Simulation summary

With r2SCAN, we obtain for Al3Mo2Cu (space group P4/mmm) an average volume per atom of 14.8 Å3/atom.